rhombohedral Co3CuNb2 (R-3m), neutral niobium vacancy, 24-atom cell, from the pure elements by OFR2 (remark: doubtful: it includes the strain energy of another functional's geometry) -> formation enthalpy 2.24 eV